Simulation summary

[RS-DDH] CaSnTeO6 in P312, under uniaxial strain of +2% in the [1-100] direction: calculated min. direct gap = 5.818 eV
[HSE06] Cs2InF5 in P4/mmm, -1.5% biaxial strain in the (001) plane: calculated min. direct gap = 7.055 eV
[PBEsol] K2CdGeSe4 in I-4: calculated min. direct gap = 1.518 eV
[r²SCAN] Tl2SeCl4Br2 in I4/mmm: calculated min. direct gap = 2.515 eV
[CAM-B3LYP] LiScO2 in R-3m: calculated min. direct gap = 8.601 eV
[HSE06] HfSn3S7Se in R3m: calculated min. direct gap = 1.636 eV
[SCAN0] high-pressure clinoenstatite (MgSiO3) in C2/c: calculated min. direct gap = 7.967 eV [measured: MgSiO3 (enstatite, Pbca): band gap 8.8 eV (300 K, normal-incidence specular reflectance)]
[HSE06] La2S2HF in P-6m2: calculated min. direct gap = 3.174 eV, hole conductivity effective mass (directional harmonic mean) = 0.925 m0, G_Hill = 51.11 GPa, Young's modulus (Voigt–Reuss–Hill average) = 128.5 GPa, elastic tensor component C11 = 178.4 GPa, elastic tensor component C12 = 76.03 GPa
[TASK] C7BrF4N in Pna21, at a pressure of 4 GPa: calculated min. direct gap = 3.546 eV
[GW (G0W0 from r²SCAN)] SeO2 in P42/mbc, -2.4% uniaxial strain along [100]: calculated min. direct gap = 5.583 eV, median energy of optical excitations = 8.989 eV
[LDA] CdNb2O6 in C2/m, biaxial ε∥ = -1.2%, (001) plane: calculated min. direct gap = 3.069 eV
[WC] HfSiC2 in R3m, under uniaxial strain of +0.75% in the [0001] direction: calculated min. direct gap = 0.887 eV